Calculated properties

1. diffusion of Si along the Σ11 (332)[1-10] symmetric tilt GB in fcc Al: RPBE (remark: the same calculation in r2SCAN missed its lab check) migration barrier of the pair of substitutional Si and a vacancy on Al sites (along [1-10]) 0.50 eV, migration barrier of the pair of substitutional Si and a vacancy on Al sites (along [11-3]) 0.70 eV, migration barrier of the Si interstitial or interstitialcy (along [1-10]) 0.43 eV, migration barrier of the Si interstitial or interstitialcy (along [11-3]) 1.02 eV